Simulation summary

ordered Mo0.5W0.5Si2 [P4/nmm] | PBEsol | volume: 13.3 Å³ per atom
Ba2CuO3 [Immm], -2.4% uniaxial strain along [010] | r²SCAN | volume: 16.9 Å³ per atom